Computed values

GaAs, gallium vacancy, defect charge -2, electron spin 1/2, point symmetry close to C_3v
functional: DD-PBE0 on HSE06 geometries
remark: sensitive to the k-mesh
combined contribution of all arsenic atoms to the net spin magnetisation: 0.85 electrons
combined contribution of all gallium atoms to the net spin magnetisation: 0.15 electrons